Calculated properties

- Au, (110) film, about 13 Å thick: GGA-PBE N(E) within ~0.2 eV of E$_{F}$ 0.285 states/eV per atom
- triclinic In$_{16}$O$_{23}$N in P1, triclinic: r2SCAN meta-GGA highest spin moment of any atom 0.672 Bohr magnetons
- hexagonal Tl$_{3}$Pb in P6$_{3}$/mmc, hexagonal, (0001)-oriented surface, 5.6 Å thick film: rev-vdW-DF2 (remark: doubtful) N(E) within ~0.2 eV of E$_{F}$ 0.686 states/eV per atom
- trigonal TaNb$_{2}$C$_{3}$ in P$\bar{3}$m1, trigonal: GGA-PBE N(E) within ~0.2 eV of E$_{F}$ 0.342 states/eV per atom